When orthorhombic intermetallic TiMnCo(013) surface (space group Imma) is calculated with r2SCAN, the E_vac − E_F is 4.09 eV. We ran LDA on the (130) surface plane of orthorhombic ScGe2 (scandium digermanide) (space group Cmcm) and found that its E_vac − E_F is 4.27 eV. We ran r2SCAN on the V_O (q = 0) defect in triclinic calcium lead zirconium oxide Ca2PbZrO6 (space group P-1) (O-rich growth conditions) and found that its energy of formation is 2.47 eV. When Fe4AlB6 (space group Cmmm) is calculated with r2SCAN, the largest atomic magnetic moment is 2.58 μB, the saturation magnetic polarisation J_s is 1.09 T, the magnitude of the spin polarization at the Fermi level is 23 % and the energy of the lowest non-ferromagnetic order relative to the ferromagnetic state is 24 meV per magnetic atom. We ran r2SCAN on CrB-type molybdenum monoboride and found that its modulus of rigidity is 207 GPa and its Young's modulus E is 513 GPa. As measured, MoB (α, I41/amd) has a Young's modulus of 345 GPa (298 K). We ran r2SCAN+rVV10 on orthorhombic intermetallic Ba5NiBi2 (space group Pnnm) and found that its total magnetic moment per atom is 0.00 Bohr magnetons per atom. We ran r2SCAN+D4 on the (12-34) surface of CdP2O6N2H6 (space group P-3) and found that its surface energy γ is 0.52 J/m2. When ScZr3C3 (space group P2/m) is calculated with r2SCAN+rVV10, the total magnetic moment per atom is 0.00 Bohr magnetons per atom. We ran HSE06 on monoclinic MgSi2B12 (space group C2/m) and found that its theoretical smallest valence-to-conduction band separation at the same k-point is 3.01 eV. We ran HSE06 with spin-orbit coupling on orthorhombic HgZn4TeSe4 (space group Imm2) and found that its minimum direct gap minus fundamental gap from HSE06 with spin-orbit coupling is 0.00 eV and its spin–orbit lowering of the HSE06 gap E_g is 0.05 eV. We ran r2SCAN on orthorhombic sodium gallium fluoride Na2GaF5 (space group Cmcm) and found that its heat of formation is -2.98 eV per atom. We ran r2SCAN on rhombohedral Ta36AuSi17C18(10-11) surface (space group R3m) and found that its surface energy γ is 2.30 J/m2. When tetragonal intermetallic MnFe6Hg (space group P4/nmm) is calculated with r2SCAN, the heat of formation is 0.05 eV per atom. We ran r2SCAN on hexagonal Ti2Nb2SiB6 (space group P-6m2) and found that its total magnetic moment per atom is 0.00 Bohr magnetons per atom. We ran r2SCAN+rVV10 on the (10-1) surface plane of monoclinic SrCaSiO4 (calcium strontium orthosilicate) (space group P2_1/c) and found that its surface energy γ is 1.10 J/m2. We ran r2SCANh on MoTe (space group P213) and found that its atomic volume is 19.9 Å³ per atom. When rhombohedral barium calcium copper silicide Ba2CaCu2Si2 (space group R-3m) is calculated with r2SCAN+rVV10 (remark: the magnetic order is undecided), the total magnetic moment per atom is 0.12 Bohr magnetons per atom. When tetragonal aluminum tin sulfide Al2SnS4 (space group P4/n) is calculated with r2SCAN+rVV10, the ρ_calc is 3.15 g/cm3 and the cohesive energy E_c is 4.33 eV per atom. We ran r2SCAN on monoclinic magnesium titanium tantalum nitride Mg4TiTaN6 (space group C2) and found that its modulus of rigidity is 133 GPa and its Young's modulus E is 324 GPa. When rhombohedral intermetallic Ti4CoBe3 (space group R-3m) is calculated with r2SCAN, the modulus of rigidity is 73 GPa and the Young's modulus E is 185 GPa. We ran r2SCAN+rVV10 on cubic mercury zinc sulfide Hg3ZnS4 (space group P-43m) and found that its heat of formation is -0.38 eV per atom. We ran r2SCAN on trigonal Zn7BeTeSe7 (space group P3m1) and found that its heat of formation is -0.79 eV per atom. We ran r2SCAN+rVV10 on cubic Zn15GeTe16 (space group I-43m) and found that its ρ_calc is 5.61 g/cm3, its decomposition energy ΔE_d (compound minus competing phases) is 36 meV atom⁻¹ and its cohesive energy E_c is 2.64 eV per atom. When rhombohedral silver bromide Ag3Br4(0001) surface (space group R-3m) is calculated with r2SCAN+rVV10, the surface energy γ is 0.13 J/m2.